C₈H₆N₂O₂S₄ (P1̄) was studied in r²SCAN+D3(BJ), where its electron effective mass equals 0.99 m₀. C₈H₇Cl₄N₂O₂ (P2₁/m) (external pressure of 1.5 GPa) was studied in r²SCAN+D3(BJ) (remark: without LO-TO splitting), where its highest Γ-point phonon frequency equals 3538 cm^-1. Within r2SCAN, La3 Mg1 O1 (Pm3̄m) (-1% strain applied along the [001] axis) is found to have a D_calc of 5.672 g/cm3, a mean nearest-neighbour distance of 2.763 angstrom, a minimum first-shell coordination distance d_min of Mg of 3.609 angstrom, a d_max from Mg to its first coordination shell of 3.632 angstrom and a mean ε_trans of 0.261 %. Ti4VAl3 (I4/mmm) was studied in HSE06, where its formation energy from the elements equals -0.37 eV atom⁻¹. NdSb2O4Cl (P4/mmm) was studied in PBEsol, where its spin polarization near the Fermi level equals 97.25 % and its largest single-site spin moment (m_max) equals 2.784 μ_B. zinc-blende TiC (F-43m) was studied in PBEsol, where its bulk modulus equals 173 GPa. Measurements on TiC (NaCl structure, Fm-3m) find a bulk modulus of 242 GPa (from elastic constants). Se4 Ta5 (I4/m) was studied in HSE12s, where its calculated energy gap equals 0.00 eV. Within HSE06, Al1 B1 Ca1 O6 Sn1 (R3) (remark: doubtful) is found to have a directionally averaged hole effective mass (harmonic mean) of 1.705 m₀.